Calculated properties

Within r2SCAN with HSE06's shift, amorphous Ge50S30Se20 (remark: a learned potential made the glass; this method failed a lab check: Tauc gap, between like materials) is found to have a calculated E<sub>Tauc</sub> of 1.01 eV.
Within r2SCAN with HSE06's shift, HfSiZrON glass (27.7 at.% Hf, 7.3 at.% Si, 3.5 at.% Zr, 30.8 at.% O and 30.8 at.% N) (remark: a learned potential made the glass) is found to have a calculated E<sub>Tauc</sub> of 3.46 eV and a refractive index n at λ = 633 nm of 2.379.
Te-Si-Se glass (34 at.% Si and 13 at.% Se, balance Te) was studied in r2SCAN with HSE06's shift (remark: a learned potential made the glass; this method failed a lab check: Tauc gap, between like materials), where its calculated E<sub>Tauc</sub> equals 1.34 eV.
Within r2SCAN with HSE06's shift, amorphous La83Si12Al5 oxide (remark: a learned potential made the glass) is found to have a calculated E<sub>Tauc</sub> of 5.14 eV and a refractive index n at λ = 633 nm of 2.009.
Within r2SCAN with HSE06's shift, Ba-Te-O glass (cation ratio Ba:Te = 10:90) (remark: a learned potential made the glass) is found to have a calculated E<sub>Tauc</sub> of 3.55 eV and a refractive index n at λ = 633 nm of 2.157.
Within r2SCAN with HSE06's shift, silicon yttrium oxide glass (Si<sub>0.68</sub>Y<sub>0.32</sub>O<sub>1.84</sub>) (remark: a learned potential made the glass) is found to have a calculated E<sub>Tauc</sub> of 6.55 eV and a refractive index n at λ = 633 nm of 1.659.
Within r2SCAN with HSE06's shift, Ti-Mg-O glass (cation ratio Ti:Mg = 88:12) (remark: a learned potential made the glass) is found to have a calculated E<sub>Tauc</sub> of 4.07 eV and a refractive index n at λ = 633 nm of 2.361.
Within r2SCAN with HSE06's shift, amorphous Ta73Hf19Nb8 oxide (remark: a learned potential made the glass) is found to have a calculated E<sub>Tauc</sub> of 4.56 eV and a refractive index n at λ = 633 nm of 2.114.
zinc silicon tungsten oxide glass (Zn<sub>0.62</sub>Si<sub>0.24</sub>W<sub>0.14</sub>O<sub>1.52</sub>) was studied in r2SCAN with HSE06's shift (remark: a learned potential made the glass), where its calculated E<sub>Tauc</sub> equals 4.05 eV and its refractive index n at λ = 633 nm equals 1.827.
Within r2SCAN with HSE06's shift, hafnium aluminum lanthanum silicon oxide glass (Hf<sub>0.54</sub>Al<sub>0.25</sub>La<sub>0.14</sub>Si<sub>0.07</sub>O<sub>1.805</sub>) (remark: a learned potential made the glass) is found to have a calculated E<sub>Tauc</sub> of 5.68 eV and a refractive index n at λ = 633 nm of 1.958.
Within r2SCAN with HSE06's shift, niobium tantalum tellurium oxide glass (Nb<sub>0.35</sub>Ta<sub>0.07</sub>Te<sub>0.58</sub>O<sub>2.21</sub>) (remark: a learned potential made the glass) is found to have a calculated E<sub>Tauc</sub> of 3.67 eV and a refractive index n at λ = 633 nm of 2.210.
Zr-Ti-O glass (cation ratio Zr:Ti = 63:37) was studied in r2SCAN with HSE06's shift (remark: a learned potential made the glass), where its calculated E<sub>Tauc</sub> equals 4.34 eV and its refractive index n at λ = 633 nm equals 2.267.